Simulation summary

At the HSE06+D3 level, GeBiTe₃ in R3̄ shows a calculated electronic band gap of 0.92 eV.

According to DFT-HSE06, Sn₂MgI₆ in C2/m has a calculated electronic band gap of 2.70 eV.

At the GLLB-SC level, Zn₂CdBeTeSe₃ in Pm shows a calculated electronic band gap of 1.00 eV.

According to M11, Mg3BN3 in P4/mmm (-0.75% biaxial strain in the (100) plane) has a calculated electronic band gap of 6.12 eV.

At the DFT-HSE06 level, Zn₂SnCdTe₄ in Fmm2 shows a calculated electronic band gap of 1.02 eV.

According to DSH, C₁₄H₈ClNO₂ in P2₁2₁2₁ (under 4.5 GPa pressure) has a calculated electronic band gap of 3.44 eV.

According to B1WC, CdI2-type silicon(IV) sulfide has a calculated electronic band gap of 2.29 eV.

At the DFT (LDA) level, a 2D sheet of TiWSeS₃ shows a calculated electronic band gap of 0.00 eV.